Computed values

tetragonal Nb5W4Co intermetallic in No. 123 by DFT (r2SCAN) => density 12.79 g/cm³, mean distance to the nearest neighbour 2.759 Å, lattice constant a 3.211 Å, lattice constant c 15.86 Å, mean distance from the W site to its first shell of neighbours 2.896 Å
tetragonal molybdenum tantalum nitride (Mo4TaN4) in No. 87 by DFT (r2SCAN) => density 10.57 g/cm³, mean distance to the nearest neighbour 2.155 Å, lattice constant a 6.759 Å, lattice constant c 4.271 Å, mean distance from the Ta site to its 4 nearest neighbours 2.165 Å